Computed values

compound & space group & case & theory & remark & largest spin moment on one atom [μB] \\
\hline
hexagonal Mn$_3$Al$_9$Si & P6$_3$/mmc & - & DFT-r2SCAN & doubtful: the moment doesn't fit the electron count, so bands are partly filled on this k-mesh & 1.975 \\
monoclinic Y$_2$V$_2$O$_7$(110) slab & C2/m & 5.3 Å thick layer & HISS & - & 0.805 \\
LiFeSi$_2$O$_6$ pyroxene & C2/c & - & DFT-PBEsol & not the ground state & 3.885 \\
monoclinic Rb$_4$NiO$_4$(010) slab & C2/m & 6.3 Å thick layer & r2SCAN+rVV10 & - & 1.080 \\